## O vacancy decorated with 2 H atoms in the interfacial region of amorphous HfO2 on monolayer MoS2, 1.1 Å into the amorphous HfO2 from interface 1
r2SCAN+rVV10 results
remark: one site in one model; shallow levels aren't counted; the passivant doesn't stay bonded at the defect; the defect moves or rebonds away from this site
stable charge q (EF at the ML MoS2 VBM): 4 e
thermodynamically stable charge state q at EF = Ec of monolayer MoS2: 2 e